Simulation summary

We ran DFT-PBEsol on tantalum at the (001) twist boundary (Σ5) of fcc rhodium (1.38 solute atoms per nm²) (remark: the same calculation in r2SCAN missed its lab check) and found that its segregation energy at the most stable site, relative to the most stable site in bulk Rh (negative = bound) is -0.19 eV.